{"formula": "Sc4IrZn3", "sg": "P4/mmm", "case": "Ta substituting for Sc, 1 in 16", "xc": "r²SCAN", "average DOS within approximately ±0.4 eV of the Fermi level [states/eV per atom]": 0.552}
{"formula": "CuInGe2O6", "sg": "R3", "xc": "r²SCAN", "average DOS within approximately ±0.4 eV of the Fermi level [states/eV per atom]": 0.658}